{"formula": "Al2 Co1 Ir1", "sg": "P4/mmm", "xc": "WC", "net spin moment [μ_B/atom]": 0.1}
{"formula": "Cr1 Na1 P2 S7", "sg": "C2", "case": "(001)-plane biaxial strain: -1.2%", "xc": "PBE0", "net spin moment [μ_B/atom]": 0.3}